a-InGaZnO (In:Ga:Zn = 1:4:1), O atom (neighbours Ga at 1.90 Å (which has 4 O), Ga at 1.92 Å (4 O), In at 2.08 Å (4 O); 2.44 Å from the defect) at an O vacancy (charge 0; the missing O was bonded to 3 Ga; nearest metals Ga at 1.4 Å, Ga at 1.7 Å, Ga at 2.0 Å, Ga at 3.3 Å and Ga at 3.7 Å), broadened by 1 eV, energy scale aligned to the experimental peak of ZnO
functional: r²SCAN with a full core hole
remark: not checked against measurements; a learned potential made the glass; includes a lasting rearrangement of the glass
oxygen K-edge photoabsorption cross section at peak 1 of 4: 1.13 Mb
O K-edge absorption cross section at the 2nd of 4 peaks: 0.88 Mb
O K-edge absorption cross section at the 3rd of 4 peaks: 1.22 Mb
σ<sub>abs</sub> at the 4th of 4 O K-edge maxima: 0.38 Mb

low-density a-InGaZnO<sub>4</sub> (ρ = 5.53 g/cm³), O atom (neighbours Ga at 1.87 Å (which has 5 O), Ga at 1.90 Å (5 O), Zn at 1.93 Å (4 O)), quenched sample no. 7, free of defects, convolved with a 1 eV broadening function, energies calibrated on the observed peak of ZnO
functional: LAK with a full core hole on r²SCAN geometries
remark: not checked against measurements; a learned potential made the glass
oxygen K-edge photoabsorption cross section at peak 1 of 2: 1.25 Mb
O K-edge absorption cross section at the 2nd of 2 peaks: 0.74 Mb

amorphous indium-gallium oxide (1:5 In:Ga), O atom (neighbours Ga at 1.88 Å (which has 4 O), Ga at 1.88 Å (4 O), Ga at 1.94 Å (4 O)), quenched sample no. 5, free of defects, convolved with a 1 eV broadening function, energies calibrated on the observed peak of ZnO
functional: r²SCAN with half a core hole
remark: not checked against measurements; a learned potential made the glass
oxygen K-edge photoabsorption cross section at peak 1 of 3: 1.05 Mb
O K-edge absorption cross section at the 2nd of 3 peaks: 1.25 Mb
O K-edge absorption cross section at the 3rd of 3 peaks: 0.68 Mb